Computed values

Task: estimate the DFT-r2SCAN result for ZrNb3 (space group Fm-3m).
Answer: ΔE_f 0.09 eV per atom